{"compound": "Ni2Ga2Pb", "space_group": "P-3m1", "method": "PBEsol", "C33 [GPa]": 232.4, "C44 [GPa]": 38.74, "VRH Poisson's ratio": 0.378, "longitudinal sound velocity vl (polycrystalline) [km s⁻¹]": 3.918, "polycrystalline transverse sound velocity [km s⁻¹]": 1.736, "elastic Debye temperature θD [K]": 231.6}
{"compound": "SbTlF6", "space_group": "R-3", "method": "PBEsol", "C33 [GPa]": 5.40, "C44 [GPa]": 3.42, "VRH Poisson's ratio": 0.062, "longitudinal sound velocity vl (polycrystalline) [km s⁻¹]": 1.033, "polycrystalline transverse sound velocity [km s⁻¹]": 0.706, "elastic Debye temperature θD [K]": 79.78}
{"compound": "Sc6Sn2C", "space_group": "P-3m1", "method": "PBEsol", "C33 [GPa]": 146.2, "C44 [GPa]": 43.96, "VRH Poisson's ratio": 0.233, "longitudinal sound velocity vl (polycrystalline) [km s⁻¹]": 5.516, "polycrystalline transverse sound velocity [km s⁻¹]": 3.254, "elastic Debye temperature θD [K]": 395.4}
{"compound": "CuIn4AlS8", "space_group": "P-42m", "method": "PBEsol", "C33 [GPa]": 48.26, "C44 [GPa]": 26.90, "VRH Poisson's ratio": 0.269, "longitudinal sound velocity vl (polycrystalline) [km s⁻¹]": 3.885, "polycrystalline transverse sound velocity [km s⁻¹]": 2.184, "elastic Debye temperature θD [K]": 252.7}
{"compound": "AgGeP", "space_group": "R3m", "method": "SOGGA", "C33 [GPa]": 272.2, "C44 [GPa]": 6.32, "VRH Poisson's ratio": 0.330}
{"compound": "TaNbCu3Ag3", "space_group": "P4mm", "method": "PBEsol", "C33 [GPa]": 187.4, "C44 [GPa]": 90.36, "VRH Poisson's ratio": 0.365, "longitudinal sound velocity vl (polycrystalline) [km s⁻¹]": 4.602, "polycrystalline transverse sound velocity [km s⁻¹]": 2.123, "elastic Debye temperature θD [K]": 289.7}
{"compound": "HfTa2V3N6", "space_group": "P-6m2", "method": "PBEsol", "C33 [GPa]": 675.6, "C44 [GPa]": 157.0, "VRH Poisson's ratio": 0.257, "longitudinal sound velocity vl (polycrystalline) [km s⁻¹]": 7.229, "polycrystalline transverse sound velocity [km s⁻¹]": 4.137, "elastic Debye temperature θD [K]": 644.1}
{"compound": "TaRuCo", "space_group": "P63/mmc", "method": "HSE06", "C33 [GPa]": 501.4, "C44 [GPa]": 96.55, "VRH Poisson's ratio": 0.303, "longitudinal sound velocity vl (polycrystalline) [km s⁻¹]": 5.771, "polycrystalline transverse sound velocity [km s⁻¹]": 3.066, "elastic Debye temperature θD [K]": 429.0}
{"compound": "RuRh3Ga4", "space_group": "P4/mmm", "method": "PBEsol", "C33 [GPa]": 341.7, "C44 [GPa]": 89.98, "VRH Poisson's ratio": 0.316, "longitudinal sound velocity vl (polycrystalline) [km s⁻¹]": 5.610, "polycrystalline transverse sound velocity [km s⁻¹]": 2.910, "elastic Debye temperature θD [K]": 408.4}
{"compound": "PbGe4SiN8", "space_group": "R3m", "method": "PBEsol", "C33 [GPa]": 442.1, "C44 [GPa]": 134.1, "VRH Poisson's ratio": 0.225, "longitudinal sound velocity vl (polycrystalline) [km s⁻¹]": 7.513, "polycrystalline transverse sound velocity [km s⁻¹]": 4.477, "elastic Debye temperature θD [K]": 673.1}
{"compound": "Y2Ru3Cu", "space_group": "R-3m", "method": "PBEsol", "C33 [GPa]": 239.5, "C44 [GPa]": 50.29, "polarization-averaged intraband plasma energy [eV]": 3.904, "intraband plasma energy for polarisation parallel to the basal plane [eV]": 4.147, "unscreened plasma frequency along c [eV]": 3.368, "directionally averaged resistivity–mean free path product [10⁻¹⁶ Ω m²]": 11.62}
{"compound": "Ge3Si2C", "space_group": "I-4m2", "method": "GFN1-xTB (tight binding)", "C33 [GPa]": 141.0, "C44 [GPa]": 44.95, "VRH Poisson's ratio": 0.314, "Vickers hardness (empirical model) [GPa]": 6.127, "longitudinal sound velocity vl (polycrystalline) [km s⁻¹]": 6.097, "polycrystalline transverse sound velocity [km s⁻¹]": 3.177}
{"compound": "Rh5Co", "space_group": "P4/mmm", "method": "PBEsol", "C33 [GPa]": 420.7, "C44 [GPa]": 202.1, "largest single-site spin moment (m_max) [μ_B]": 1.565, "VRH Poisson's ratio": 0.257, "longitudinal sound velocity vl (polycrystalline) [km s⁻¹]": 6.362, "polycrystalline transverse sound velocity [km s⁻¹]": 3.636}
{"compound": "Mg3Y3CuSi2", "space_group": "P-62m", "method": "PBEsol", "C33 [GPa]": 113.7, "C44 [GPa]": 76.05, "VRH Poisson's ratio": 0.210, "longitudinal sound velocity vl (polycrystalline) [km s⁻¹]": 5.966, "polycrystalline transverse sound velocity [km s⁻¹]": 3.614, "elastic Debye temperature θD [K]": 433.5}
{"compound": "BaPbF6 (barium hexafluoroplumbate)", "space_group": "R-3", "method": "PBEsol", "C33 [GPa]": 103.2, "C44 [GPa]": 14.41, "VRH Poisson's ratio": 0.262, "longitudinal sound velocity vl (polycrystalline) [km s⁻¹]": 3.197, "polycrystalline transverse sound velocity [km s⁻¹]": 1.815, "elastic Debye temperature θD [K]": 243.5}
{"compound": "ZnSc4C2S", "space_group": "P-6m2", "method": "PBEsol", "C33 [GPa]": 72.51, "C44 [GPa]": 15.36, "VRH Poisson's ratio": 0.331, "longitudinal sound velocity vl (polycrystalline) [km s⁻¹]": 5.605, "polycrystalline transverse sound velocity [km s⁻¹]": 2.817, "elastic Debye temperature θD [K]": 373.7}
{"compound": "MgLaIrGe2", "space_group": "I-4m2", "method": "PBEsol", "C33 [GPa]": 189.7, "C44 [GPa]": 72.81, "polarization-averaged intraband plasma energy [eV]": 3.197, "intraband plasma energy for polarisation parallel to the basal plane [eV]": 3.112, "unscreened plasma frequency along c [eV]": 3.362, "directionally averaged resistivity–mean free path product [10⁻¹⁶ Ω m²]": 21.81}
{"compound": "Zr2SSe2Te", "space_group": "P3m1", "method": "rVV10", "C33 [GPa]": 41.44, "C44 [GPa]": 6.95, "VRH Poisson's ratio": 0.279}
{"compound": "MgLu2HfO6", "space_group": "R3", "method": "r2SCAN", "C33 [GPa]": 203.6, "C44 [GPa]": 76.81, "VRH Poisson's ratio": 0.283, "longitudinal sound velocity vl (polycrystalline) [km s⁻¹]": 5.421, "polycrystalline transverse sound velocity [km s⁻¹]": 2.980, "elastic Debye temperature θD [K]": 427.1}
{"compound": "V2Ru", "space_group": "P-3m1", "method": "PBEsol", "C33 [GPa]": 386.3, "C44 [GPa]": 139.2, "VRH Poisson's ratio": 0.305, "longitudinal sound velocity vl (polycrystalline) [km s⁻¹]": 6.893, "polycrystalline transverse sound velocity [km s⁻¹]": 3.654, "elastic Debye temperature θD [K]": 517.6}
{"compound": "CrReNi8", "space_group": "P4/m", "method": "PBEsol", "C33 [GPa]": 362.3, "C44 [GPa]": 174.0, "VRH Poisson's ratio": 0.299, "longitudinal sound velocity vl (polycrystalline) [km s⁻¹]": 6.241, "polycrystalline transverse sound velocity [km s⁻¹]": 3.339, "elastic Debye temperature θD [K]": 503.0}
{"compound": "As2S2Se", "space_group": "R-3m", "method": "LDA", "C33 [GPa]": 47.47, "C44 [GPa]": 32.60, "VRH Poisson's ratio": 0.215}
{"compound": "KInO2", "space_group": "P63/mmc", "method": "PBEsol", "C33 [GPa]": 165.8, "C44 [GPa]": 37.80, "VRH Poisson's ratio": 0.279, "longitudinal sound velocity vl (polycrystalline) [km s⁻¹]": 5.519, "polycrystalline transverse sound velocity [km s⁻¹]": 3.056, "elastic Debye temperature θD [K]": 416.3}
{"compound": "LaRhAl5", "space_group": "P4/mmm", "method": "PBEsol", "C33 [GPa]": 194.2, "C44 [GPa]": 63.28, "VRH Poisson's ratio": 0.220, "longitudinal sound velocity vl (polycrystalline) [km s⁻¹]": 6.154, "polycrystalline transverse sound velocity [km s⁻¹]": 3.689, "elastic Debye temperature θD [K]": 455.5}